DFT-HSE06 gives the Os_Si defect in alpha-quartz silica in P3₂21, no. 154 (spin magnetic moments of 1 and 0 μB in charge states +1 and 0, respectively) (remark: the spin is unsure; such values missed their lab check) a relaxation energy in charge state +1, from the equilibrium geometry of charge state 0 of 1.11 eV, a HR factor, q = +1, starting at the q = 0 geometry of 37, an effective phonon energy ħΩ in charge state +1, along the +1/0 configuration coordinate of 22 meV, a relaxation energy in charge state 0, from the equilibrium geometry of charge state +1 of 1.15 eV, a HR factor, q = 0, starting at the q = +1 geometry of 32 and an effective phonon energy ħΩ in charge state 0, along the +1/0 configuration coordinate of 28 meV.

DFT-r2SCAN predicts that the Ge_Si defect in β-silicon nitride (spin magnetic moments of 0 and 1 μB in charge states 0 and -1, respectively) (remark: one charge is never the lowest (negative U); such values missed their lab check) has a relaxation energy in charge state 0, from the equilibrium geometry of charge state -1 of 1.61 eV, a HR factor, q = 0, starting at the q = -1 geometry of 33, an effective phonon energy ħΩ in charge state 0, along the 0/-1 configuration coordinate of 44 meV, an effective phonon energy ħΩ in charge state -1, along the 0/-1 configuration coordinate of 40 meV and a spectral width of the emission at T = 0 K (h⁺ capture, initial q = -1) of 0.69 eV.

DFT-r2SCAN predicts that the V_Hf defect in zircon-type hafnium silicate (spin magnetic moments of 0 and 1 μB in charge states 0 and -1, respectively) (remark: one charge is never the lowest (negative U); from an extrapolated curve; such values missed their lab check) has a relaxation energy in charge state 0, from the equilibrium geometry of charge state -1 of 1.20 eV.

HISS predicts that the Feᵢ defect in 4H-silicon carbide (μ_tot(q = +1) = 3 μB, μ_tot(q = 0) = 2 μB, q = 0 in a metastable atomic configuration) (remark: such values missed their lab check) has a relaxation energy in charge state +1, from the equilibrium geometry of charge state 0 of 0.43 eV, a HR factor, q = +1, starting at the q = 0 geometry of 6.9, an effective phonon energy ħΩ in charge state +1, along the +1/0 configuration coordinate of 56 meV, a relaxation energy in charge state 0, from the equilibrium geometry of charge state +1 of 0.37 eV, a HR factor, q = 0, starting at the q = +1 geometry of 6.1 and an effective phonon energy ħΩ in charge state 0, along the +1/0 configuration coordinate of 53 meV.

HISS predicts that the Nᵢ defect in monoclinic gallium oxide (μ_tot(q = 0) = 1 μB, μ_tot(q = -1) = 0 μB, q = 0 in a metastable atomic configuration) (remark: such values missed their lab check) has a relaxation energy in charge state 0, from the equilibrium geometry of charge state -1 of 1.60 eV, a HR factor, q = 0, starting at the q = -1 geometry of 40, an effective phonon energy ħΩ in charge state 0, along the 0/-1 configuration coordinate of 36 meV, a relaxation energy in charge state -1, from the equilibrium geometry of charge state 0 of 1.90 eV, a HR factor, q = -1, starting at the q = 0 geometry of 39 and an effective phonon energy ħΩ in charge state -1, along the 0/-1 configuration coordinate of 45 meV.

DFT-HSE06 predicts that the V_O-Sn_Ga complex in IGZO in P2/m, no. 10 (cations ordered, O site, first shell of 1 Ga + 3 In with mean distance 2.15 Å, m_tot = 0 μB at q = +3 and 1 μB at q = +2, metastable (not lowest-energy) state at q = +2) (remark: one charge is never the lowest (negative U); the pair isn't bound at some charges; such values missed their lab check) has a relaxation energy in charge state +3, from the equilibrium geometry of charge state +2 of 1.53 eV.

DFT-r2SCAN predicts that the Ge_N defect in wurtzite gallium nitride in P6₃mc, no. 186 (μ_tot(q = +5) = 0 μB, μ_tot(q = +4) = 1 μB, q = +4 in a metastable atomic configuration) (remark: it has rearranged away from the named sites; the same atoms are lower as another defect; one charge is never the lowest (negative U); an unsure charge correction; from an extrapolated curve; such values missed their lab check) has a relaxation energy in charge state +4, from the equilibrium geometry of charge state +5 of 1.47 eV and a HR factor, q = +4, starting at the q = +5 geometry of 54.

HISS predicts that the Hᵢ-Fᵢ complex in baddeleyite-type hafnium oxide (μ_tot(q = -1) = 1 μB, μ_tot(q = -2) = 0 μB, q = -2 in a metastable atomic configuration) (remark: one charge is never the lowest (negative U); a lower electronic state was found; the pair isn't bound at some charges; one charge would lose its carrier to a band; such values missed their lab check) has a relaxation energy in charge state -1, from the equilibrium geometry of charge state -2 of 0.87 eV, a HR factor, q = -1, starting at the q = -2 geometry of 24, an effective phonon energy ħΩ in charge state -1, along the -1/-2 configuration coordinate of 28 meV, a relaxation energy in charge state -2, from the equilibrium geometry of charge state -1 of 0.64 eV, a HR factor, q = -2, starting at the q = -1 geometry of 17 and an effective phonon energy ħΩ in charge state -2, along the -1/-2 configuration coordinate of 27 meV.